## CsHf12C3N12 [C2/m]
DFT (PBEsol) results
density: 9.89 g/cm3
formation energy ΔE_cp relative to the most competing phases: 135 meV per atom
DOS at E_F: 0.09 per eV per atom

## Zr5N6 [C2/m]
r2SCAN meta-GGA results
ΔE_f: -1.85 eV atom⁻¹

## Na2FeO4 [Fd-3m]
r2SCAN+U results
average volume per atom: 12.2 Å³ per atom

## LiCa6Mg4ScS12 (1 0 -2) surface [C2]
r2SCAN+rVV10 results
VBM depth below vacuum: 5.33 eV

## Tl2In2SeS3 [C2/c], carriers: holes
HSE06 with spin-orbit coupling where it matters, at 300 K results
hole density-of-states effective mass (HSE06): 0.47 m_e

## Ti2O3 [Fddd]
r2SCAN+U results
ΔE_f: -3.07 eV atom⁻¹
expt.: Ti2O3 (β, R-3c): formation enthalpy -1520.9 kJ/mol (298 K)

## Co4Sc3GaCr4O16 (0 0 1) surface [P2]
r2SCAN meta-GGA results
surface energy: 1.41 J m⁻²

## Tl4Hf5O12 [P-3]
r2SCAN+rVV10 results
magnetic moment: 0.00 Bohr magnetons per atom